Computed values

According to r2SCAN, La8Si5Sb (space group I-4) has a formation energy of -0.86 eV/atom.